{"formula": "CsCl-type PdAl", "xc": "AM05", "mean density of states in a window of roughly ±0.4 eV centred on EF [states/eV per atom]": 0.340}
{"formula": "orthorhombic AuCu₂Zn", "sg": "Pmmm", "case": "(110) face, film 17.4 angstroms in thickness", "xc": "r²SCAN", "surface energy σ [J/m²]": 1.15}
{"formula": "Sc3In2AlN6", "sg": "P2/m", "xc": "r2SCAN+D3(BJ)-ATM", "enthalpy of formation [eV atom⁻¹]": -1.27}
{"formula": "Sc3VRu4", "sg": "P4/mmm", "case": "(110) surface, 4.4 Å film", "xc": "HSE", "calculated Eg [eV]": 0.00}
{"formula": "monoclinic Ag₂CdSnS₄", "sg": "Pm", "case": "point defect Br_S (site 2 of 4), site fraction 1/16", "xc": "r2SCAN+rVV10", "calculated maximum gap around the Fermi energy [eV]": 1.005, "calculated gap between the highest occupied and lowest unoccupied levels [eV]": 0.000}
{"formula": "RbLiTeCl6", "sg": "P312", "xc": "HSE", "length of lattice vector a [Å]": 6.698, "c-axis length [Å]": 7.371, "volumetric mass density [g/cm^3]": 2.509, "mean nearest-neighbor separation [Å]": 2.640, "minimum distance between any two atoms [Å]": 2.547}
{"formula": "monoclinic HfTiV₈Si₆", "sg": "C2", "case": "point defect Va_Si⁰ (10-fold site), 32-atom supercell, referenced to the pure elements", "xc": "HSE", "remark": "doubtful: it includes the strain energy of another functional's geometry", "formation energy E_f [eV]": 3.35}
{"formula": "orthorhombic MgAg₂Ga₅", "sg": "Pbam", "xc": "HSE", "mean density of states in a window of roughly ±0.4 eV centred on EF [states/eV per atom]": 0.283}
{"formula": "InSbSe", "sg": "Pm", "xc": "HSE06+D3", "calculated Eg [eV]": 1.41}
{"formula": "MgAg₂Cu", "case": "(110) slab, about 11 Å thick, with lithium in place of the outermost silver", "xc": "GGA-PBEsol", "mean nearest-neighbor separation [Å]": 2.670, "vertical distance between the top and bottom atoms [Å]": 9.636, "distance from a substituted site to the nearest host atom in the film [Å]": 2.715}
{"formula": "monoclinic Rb₄CaCdSn₂", "sg": "C2/m", "xc": "PET-OMAD-S (machine-learned potential)", "isotropic shear modulus μ (Hill approximation) [GPa]": 5.95, "Hill Young's modulus EH [GPa]": 15.27, "maximum zone-centre vibrational frequency of the computational cell [cm^-1]": 212.6, "alloy formation enthalpy from the Cmcm parent compounds Rb₂CdSn and Rb₂CaSn [meV atom⁻¹]": -20.93, "νH": 0.284, "speed of sound (longitudinal, polycrystalline) [km s⁻¹]": 2.373}
{"formula": "TiS₂I₂", "case": "point defect Cl_S (site 1 of 2) in a sheet, site fraction 1/12", "xc": "r²SCAN", "remark": "doubtful", "E_vac − E_VBM [eV]": 5.79}
{"formula": "orthorhombic BaSrSnO₄", "sg": "Cmcm", "xc": "HSE", "mean Sr–neighbor distance (9 nearest neighbors) [Å]": 2.805}
{"formula": "rhombohedral Ga₅Al₃N₈", "sg": "R3m", "case": "point defect Eu_Al (site 2 of 3), with 16.7% europium", "xc": "GGA-PBEsol", "total spin magnetic moment of the cell [μB]": 6.001, "max. atomic spin moment ms [μB]": 6.077}
{"formula": "rhombohedral Ta₇Ir₆", "sg": "R3̄m", "case": "point defect W_Ta (15-fold site), site fraction 1/28", "xc": "mBEEF", "remark": "doubtful: it includes the strain energy of another functional's geometry", "energy of substitution [eV]": 0.93}
{"formula": "triclinic WMo₄Ni", "sg": "P1̄", "xc": "SevenNet-l3i5 (machine-learned potential)", "cell volume per atom [Å3/atom]": 15.3}
{"formula": "B4TeSe3S4", "sg": "P1", "xc": "rVV10", "enthalpy of formation [eV atom⁻¹]": -0.21}
{"formula": "Ga2Te3", "sg": "Cm", "case": "neutral Te vacancy (2-fold site), 35-atom cell, Te-rich", "xc": "r²SCAN", "formation energy E_f [eV]": 1.29}
{"formula": "Sc2In2AlN5", "sg": "R-3m", "case": "Ti substituting for Sc, 1 in 8", "xc": "GGA-PBEsol", "remark": "doubtful", "total spin magnetic moment of the cell [μB]": 0.116, "max. atomic spin moment ms [μB]": 0.056}
{"formula": "palmierite-type Ba₃Nb₂O₈", "sg": "R3̄m", "case": "point defect Sb_Nb, site fraction 1/4", "xc": "LDA", "remark": "doubtful: it includes the strain energy of another functional's geometry", "energy of substitution [eV]": 6.02}
{"formula": "tetragonal La₄Ag₃Cu", "sg": "P4/mmm", "case": "(110) face, film 10.5 angstroms in thickness", "xc": "HSE", "calculated Eg [eV]": 0.00}
{"formula": "tetragonal TiRh₂Sn", "sg": "I4/mmm", "case": "(100) face, film 6.1 angstroms in thickness", "xc": "r2SCAN+SOC", "mean density of states in a window of roughly ±0.2 eV centred on EF [states/eV per atom]": 0.784}
{"formula": "rhombohedral Y₈CGe₃Te₄", "sg": "R3̄m", "xc": "HSE", "calculated gap between the highest occupied and lowest unoccupied levels [eV]": 0.000}
{"formula": "triclinic Ge₄Zn₂O₄BrCl₃", "sg": "P1", "xc": "r2SCAN+rVV10", "alloy formation enthalpy from the C2/m parent compounds Ge₂ZnO₂Cl₂ and Ge₂ZnO₂Br₂ [meV atom⁻¹]": 1.062}
{"formula": "tetragonal Rh₅Pd", "sg": "P4/mmm", "case": "(101) face, film 10.4 angstroms in thickness", "xc": "r²SCAN", "work function [eV]": 4.75}
{"formula": "HfNbSn", "sg": "I4/mmm", "case": "(100) surface, 6.0 Å film", "xc": "SevenNet-0 (machine-learned potential)", "surface energy σ [J/m²]": 1.73}
{"formula": "V-phase Sc₂AlSi₂", "case": "(100) face, film 9.8 angstroms in thickness", "xc": "LDA", "remark": "doubtful: it includes the strain energy of another functional's geometry", "surface energy σ [J/m²]": 1.75}
{"formula": "monoclinic SbS₂", "sg": "C2/m", "xc": "SCAN0", "calculated maximum gap around the Fermi energy [eV]": 2.568, "calculated gap between the highest occupied and lowest unoccupied levels [eV]": 2.568}
{"formula": "monoclinic Y₆PAs₅", "sg": "C2/m", "case": "point defect Sr_Y (site 1 of 2), site fraction 1/18", "xc": "GGA-PBEsol", "energy of substitution [eV]": 1.68}
{"formula": "triclinic Ge₅Si₃C₆", "sg": "P1", "case": "point defect Si_C⁰ (site 4 of 6), cell size N_atoms = 28", "xc": "optPBE-vdW", "mean density of states in a window of roughly ±0.4 eV centred on EF [states/eV per atom]": 0.104}
{"formula": "monoclinic TiVPtSe₆", "sg": "Cm", "case": "nanosheet, 2L", "xc": "r2SCAN+D3(BJ)", "mean density of states in a window of roughly ±0.2 eV centred on EF [states/eV per atom]": 0.186, "spin polarization around the Fermi energy [%]": 54.83, "max. atomic spin moment ms [μB]": 1.359}
{"formula": "2H-NbTe2", "sg": "P63/mmc", "case": "sheet, 1 layer", "xc": "rev-vdW-DF2", "work function [eV]": 5.18}